1. ordered Hf₀.₅Ti₁.₅N (Amm2), (010) face: RPBE (remark: on (010), C next to Hf and Ti, O to Ti) ΔE‡(CO* dissociation, RPBE) 0.86 eV, final-state energy E_FS for CO dissociation (adjacent fragments, RPBE) -3.55 eV, E_TS for CO dissociation in RPBE -1.369 eV